First-principles data

formula & space group & system & functional & remark & γ_surf [J/m2] & measured \\
\hline
rutile IrO2(1 0 0) & - & 4.5 Å film & r²SCAN+rVV10 & - & 2.5 & - \\
PdSeTe(11-20) & P3m1, trigonal & 3.9 Å film & PET-OMAD-S (machine-learned potential) & - & 0.6 & - \\
alpha-Fe(0 0 1) & - & 4.3 Å film & EAM (force field) & - & 1.8 & Fe (bcc, Im-3m): mean surface energy = 2.1 J/m² \\
NiAs-type PV(10-10) & - & 10.9 Å film & DFT (PBE) & - & 1.6 & - \\
HfZrO4 & I-4m2 & (100) surface, 8.0 Å film & DFT (PBEsol) & - & 1.0 & - \\
GeN2OSi(1 0 0) & P21, monoclinic & 4.8 Å film & DFT (PBE) & - & 1.5 & - \\
Zn2CdS3 & Cmc21 & (100) surface, 5.9 Å film & Stillinger-Weber (force field) & - & 1.1 & - \\
AlTi(11-20) & P-6m2, hexagonal & 4.3 Å film & MACE-MPA-0 (machine-learned potential) & - & 1.6 & - \\
In3Ru(0 0 1) & P42/mnm, tetragonal & 7.4 Å film & DFT (PBE) & - & 1.2 & - \\
BiGe2SbTe5(0 1 0) & Cm, monoclinic & 6.2 Å film & MACE-MPA-0 (machine-learned potential) & - & 0.1 & - \\
BiCe2O2(1 0 1) & I4/mmm, tetragonal & 7.6 Å film & SevenNet-0 (machine-learned potential) & - & 0.8 & - \\
ordered Cd0.75Zn0.25Se(0 1 0) & Cm, monoclinic & 8.4 Å film & PBEsol+D3(BJ) & doubtful: it includes the strain energy of another functional's geometry & 0.6 & - \\
Au(0 0 1) & Fm-3m, cubic & 6.1 Å film & DFT (PBEsol) & - & 1.2 & Au (Fm-3m): mean surface energy = 1.4 J/m² (solid-vapor) \\
GaInLi3(11-20) & R3m, rhombohedral & 6.8 Å film & DFT (PBE) & doubtful: it includes the strain energy of another functional's geometry & 0.7 & - \\
ordered GeS0.5Te0.5(0 1 0) & Cm, monoclinic & 8.0 Å film & DFT (PBEsol) & - & 0.3 & - \\
orthorhombic BaI2(0 0 1) & - & 10.8 Å film & rSCAN & doubtful: it includes the strain energy of another functional's geometry & 0.1 & - \\
LiMg2 & R32 & (10-10) surface, 4.7 Å film & PET-MAD-S 1.6 (machine-learned potential) & - & 0.7 & - \\
Ni2GeSi & Pmn21 & (010) surface, 5.3 Å film & DFT (PBE) & - & 1.6 & - \\
Co2NiSi6(1 0 0) & Immm, orthorhombic & 7.5 Å film & DFT-LDA & doubtful: it includes the strain energy of another functional's geometry & 2.0 & - \\
cubic ILi(1 1 0) & - & 8.5 Å film & DFT (PBE) & - & 0.1 & - \\
CInNbTi(11-20) & P-6m2, hexagonal & 6.3 Å film & r2SCAN meta-GGA & doubtful: it includes the strain energy of another functional's geometry & 2.3 & - \\
ordered CdSe0.2Te0.8(11-20) & R3m, rhombohedral & 9.2 Å film & DFT (PBE) & - & 0.2 & - \\
rock-salt SnSe & Fm-3m & (001) surface, 11.9 Å film & PW91 & doubtful: it includes the strain energy of another functional's geometry & 0.1 & - \\
NbO4Ti(1 0 0) & Cmmm, orthorhombic & 6.6 Å film & DFT (PBE) & - & 0.5 & - \\